Calculated properties

With HISS, we obtain for a film, in (010) orientation, of ordered AlP<sub>0.6</sub>As<sub>0.4</sub> (t<sub>film</sub> ≈ 8 Å, surface ∥ parent {110}_cubic) an E<sub>vac</sub> − E<sub>VBM</sub> of 6.4 eV.
Calculations on the (001) surface of FrCdI3 (space group C2/m) (12.2 Å film) with r²SCAN yield an E<sub>vac</sub> − E<sub>VBM</sub> of 6.1 eV.
With r²SCAN, we obtain for a (11-20)-oriented surface of rhombohedral AlCOY (space group R-3m) (8.6 Å thick film) an E<sub>vac</sub> − E<sub>VBM</sub> of 3.3 eV.
Calculations on the (100) surface of MgZn2SSe2 (space group Imm2) (9.9 Å film) with r2SCAN+D3(BJ)-ATM yield an E<sub>vac</sub> − E<sub>VBM</sub> of 6.1 eV.
With r²SCAN, we obtain for a (110)-oriented surface of tetragonal germanium ditelluride (space group I-42d) (16.4 Å thick film) an E<sub>vac</sub> − E<sub>VBM</sub> of 5.1 eV.
With r²SCAN, we obtain for a (100)-oriented surface of tetragonal As<sub>2</sub>F<sub>2</sub>OSr<sub>2</sub>Ti<sub>2</sub> (space group I4/mmm) (4.0 Å thick film) an E<sub>vac</sub> − E<sub>VBM</sub> of 3.3 eV.
Calculations on a free-standing 2D crystal of monoclinic BiGaSb<sub>2</sub>Te<sub>6</sub> (space group Cm) (2 monolayers) with BEEF-vdW yield an E<sub>vac</sub> − E<sub>VBM</sub> of 5.0 eV.
Calculations on a (010)-oriented surface of monoclinic AlCuSTe (space group Cc) (4.0 Å thick film) with GGA-PBEsol yield an E<sub>vac</sub> − E<sub>VBM</sub> of 5.5 eV.
Calculations on a (110)-oriented surface of orthorhombic C<sub>2</sub>SiTi (space group Pmc2<sub>1</sub>) (11.4 Å thick film) with r²SCAN yield an E<sub>vac</sub> − E<sub>VBM</sub> of 4.4 eV.
With GGA-PBEsol, we obtain for the (001) surface of Bi2O2Se (space group C2/c) (5.7 Å film) an E<sub>vac</sub> − E<sub>VBM</sub> of 5.9 eV. As measured, Bi2O2Se (I4/mmm) has an ionisation energy of 5.1 eV (n-type, valence band level).
With PBEsol+D3, we obtain for the (10-11) surface of hexagonal La2O3 (space group P-3m1) (11.8 Å film) an E<sub>vac</sub> − E<sub>VBM</sub> of 1.8 eV.
With GGA-PBEsol, we obtain for a (100)-oriented surface of orthorhombic silver antimony disulfide (space group Pnma) (9.3 Å thick film) an E<sub>vac</sub> − E<sub>VBM</sub> of 5.5 eV.
With MS1, we obtain for the (110) surface of SrScAgSSe2 (space group Cmcm) (11.5 Å film) an E<sub>vac</sub> − E<sub>VBM</sub> of 4.9 eV.
Calculations on a (101)-oriented surface of tetragonal Al<sub>2</sub>BaTe<sub>4</sub> (space group P4/nbm) (5.2 Å thick film) with r²SCAN yield an E<sub>vac</sub> − E<sub>VBM</sub> of 5.3 eV.
With DFT-LDA, we obtain for a (110)-oriented surface of monoclinic O<sub>3</sub>SrTc (space group C2/m) (10.4 Å thick film) an E<sub>vac</sub> − E<sub>VBM</sub> of 3.9 eV.
Calculations on a (11-20)-oriented surface of trigonal BaFeO<sub>6</sub>Te (space group P312) (7.6 Å thick film) with HISS (remark: doubtful) yield an E<sub>vac</sub> − E<sub>VBM</sub> of 7.3 eV.